ZnInGaSe$_3$S (P1) | r²SCAN+rVV10 | root mean square displacement (RMSD) of Ga along the crystallographic a axis at 298 K: 0.113 Å | u$_{rms}$(Ga) along b at 298 K: 0.112 Å | rms thermal displacement of Ga atoms parallel to c at 298 K: 0.102 Å | root mean square displacement (RMSD) of Se along the crystallographic a axis at 298 K: 0.106 Å | u$_{rms}$(Se) along b at 298 K: 0.105 Å | rms thermal displacement of Se atoms parallel to c at 298 K: 0.105 Å